AuHf30SbC15TeBr28 [#8] / r²SCAN / formation energy per atom -1.3 eV atom⁻¹
In12Ga11Ge2P23 [#38], non-spin-polarized / r2SCANh / ρ 4.54 g/cm^3